Calculated properties

A primary B recoil in cubic boron nitride (No. 216) (single 35.7 eV recoil along [-1 -0.72 0.65] in a 184-atom cell at 0 K, 4-fold N coordination, launched 11° from the vector to a bonded neighbour, initial line of flight passing 0.3 Å from the N atom 1.5 Å ahead) was studied in r2SCAN molecular dynamics, where its t(E_pot,max) equals 24.2 fs, its recoil atom displacement at peak potential energy equals 0.81 Å, its shortest B-B interatomic distance in the supercell during the trajectory equals 1.83 Å, its B–N distance of closest approach in the simulation cell equals 0.89 Å and its shortest N-N interatomic distance in the supercell during the trajectory equals 1.22 Å.